Computed values

[r2SCAN+U shifted to the HSE06 gap] CsRbFeF6 [I-4m2]: theoretical blueshift of the absorption onset from the bandgap = 0.18 eV, direct absorption onset at α = 10 μm⁻¹ = 4.01 eV, α_dir(589 nm) = 0.12 per μm, ideal solar conversion efficiency of a 0.5 micron thick PV cell without phonon-assisted absorption = 6.1 %
[r2SCAN+rVV10 shifted to the HSE06 gap] C15H17ClN2O [P-1]: theoretical blueshift of the absorption onset from the bandgap = 0.02 eV, direct absorption onset at α = 10 μm⁻¹ = 3.09 eV, α_dir(589 nm) = 0.00 per μm, ideal solar conversion efficiency of a 0.5 micron thick PV cell without phonon-assisted absorption = 10.2 %
[r2SCAN shifted to the HSE06 gap] Eu2ZnO2BrCl [I4mm]: theoretical blueshift of the absorption onset from the bandgap = 0.23 eV, direct absorption onset at α = 10 μm⁻¹ = 3.46 eV, α_dir(589 nm) = 0.00 per μm, ideal solar conversion efficiency of a 0.5 micron thick PV cell without phonon-assisted absorption = 11.3 %
[r2SCAN shifted to the HSE06 gap] BaHfS3 (barium hafnium sulfide) [R-3c]: theoretical blueshift of the absorption onset from the bandgap = 0.10 eV, direct absorption onset at α = 10 μm⁻¹ = 2.44 eV, α_dir(589 nm) = 1.1 per μm, ideal solar conversion efficiency of a 0.5 micron thick PV cell without phonon-assisted absorption = 20.0 %